Simulation summary

The (0001) surface of Ru2Co (space group P-3m1) (12.6 Å film) was studied in GGA-PBEsol, where its work function Φ equals 5.35 eV.
Within HISS, a (100)-oriented surface of Nb6Ta (space group I4/mmm) (d_slab = 4.9 Å) is found to have a work function Φ of 3.63 eV.
A (001)-oriented surface of Mn2Ge (space group I4/mmm) (d_slab = 18.4 Å) was studied in LDA, where its work function Φ equals 4.55 eV.
The (100) surface of ScZrSi (space group P4/nmm) (16.0 Å film) was studied in SOGGA, where its work function Φ equals 3.38 eV.
The (110) surface of Zr8Sn (space group I4/mmm) (20.4 Å film) was studied in HISS, where its work function Φ equals 3.89 eV.
Within PBEsol+SOC, the (100) surface of CoPtNi2 (space group I-4m2) (3.6 Å film) is found to have a work function Φ of 5.15 eV.
A (100)-oriented surface of Hf5N4 (space group I4/m) (d_slab = 10.6 Å) was studied in r²SCAN, where its work function Φ equals 2.79 eV.
A (010)-oriented surface of In2NiDy (space group Cmcm) (d_slab = 10.2 Å) was studied in GGA-PBEsol, where its work function Φ equals 3.17 eV.
Within GGA-PBEsol, a (10-11)-oriented surface of Au2Ti2C (space group R-3m) (d_slab = 10.5 Å) is found to have a work function Φ of 3.84 eV.
Within EV93, a slab model of the (001) surface of Ni3La2Si2 (ca. 12 Å thick, in the ordered crystal's own setting) is found to have a work function Φ of 3.18 eV.
The (111) surface of WMo (space group Fd-3m) (7.3 Å film) was studied in TM, where its work function Φ equals 4.32 eV.
Within GGA-PBEsol, a (100)-oriented surface of Zr2Hf2CN (space group Cmmm) (d_slab = 7.5 Å) is found to have a work function Φ of 3.47 eV.
Within vdW-DF-C09, a (100)-oriented surface of Y3CBi (space group P4/mbm) (d_slab = 10.3 Å) is found to have a work function Φ of 1.95 eV.
The (100) surface of Y2RhSn (space group P21/m) (11.6 Å film) was studied in optB88-vdW, where its work function Φ equals 3.89 eV.
A (100)-oriented surface of SnZn2Ag2 (space group P4/mbm) (d_slab = 3.9 Å) was studied in HSE06, where its work function Φ equals 3.92 eV.
Within r²SCAN, a (100)-oriented surface of Ag5Zr (space group C2/m) (d_slab = 13.1 Å) is found to have a work function Φ of 4.35 eV.
Within HISS, neutral antisite S on the Se sublattice (S_{Se}) (site 2 of 5) in a sheet of TaHf2SSe5 (27-atom simulation cell) (remark: doubtful) is found to have a work function Φ of 5.00 eV.
A (001)-oriented surface of MoZrGe (space group Pnma) (d_slab = 12.4 Å) was studied in HSE12s, where its work function Φ equals 4.21 eV.
A (11-20)-oriented surface of TaCaN2 (space group R-3m) (d_slab = 9.4 Å) was studied in LDA, where its work function Φ equals 2.17 eV.
A (11-20)-oriented surface of Cu4NiCo (space group P3m1) (d_slab = 7.5 Å) was studied in r²SCAN, where its work function Φ equals 4.38 eV.
A (010) film of Ba2PtAuAl4 (about 8 Å thick (on the ordered crystal's own axes)) was studied in r²SCAN, where its work function Φ equals 3.74 eV.
Within r²SCAN, a (100)-oriented surface of AlZn2Pd5 (space group I4/mmm) (d_slab = 4.0 Å) is found to have a work function Φ of 4.58 eV.
A (001)-oriented surface of SnPd6Mg5 (space group P2/m) (d_slab = 19.9 Å) was studied in r²SCAN, where its work function Φ equals 4.17 eV.
A (010)-oriented surface of CuLa6Se5 (space group C2/m) (d_slab = 19.1 Å) was studied in HSEsol, where its work function Φ equals 2.66 eV.
Within HSE06, a (100)-oriented surface of Ir4Ru (space group I4/m) (d_slab = 9.0 Å) is found to have a work function Φ of 5.17 eV.
Within BEEF-vdW, a (110)-oriented surface of CoFeVTi (space group F-43m) (d_slab = 4.1 Å) is found to have a work function Φ of 4.45 eV.
The (010) surface of Na2US3 (space group C2/m) (17.8 Å film) was studied in GGA-PBEsol, where its work function Φ equals 3.48 eV.
Within optPBE-vdW, the (11-20) surface of ZrNiCuAl (space group P-6m2) (6.2 Å film) is found to have a work function Φ of 4.54 eV.
A (010)-oriented surface of AlPtCa (space group Pbcm) (d_slab = 15.1 Å) was studied in BEEF-vdW, where its work function Φ equals 3.58 eV.
A (010)-oriented surface of Ni2Pd4Ge2Si (space group Amm2) (d_slab = 16.3 Å) was studied in GGA-PBEsol, where its work function Φ equals 4.72 eV.
Within rev-vdW-DF2, a freestanding sheet of Re2CoO8 (space group P-3m1) (2 layers thick) is found to have a work function Φ of 7.04 eV.
Within GGA-PBEsol, a (110)-oriented surface of PtRh8 (space group I4/mmm) (d_slab = 11.4 Å) is found to have a work function Φ of 5.26 eV.